Formula & Symmetry & System & Functional & Remark & Maximum zone-center phonon frequency (no LO-TO splitting) [cm^-1] \\
\hline
C4 Si3 Ti1 & R3m & P = 16 GPa & r²SCAN & without LO-TO splitting & 945 \\